Simulation summary

Task: estimate the HSE06 result for Cu3Pd5Sn3 (Cm).
Answer: computed E_g 0.00 eV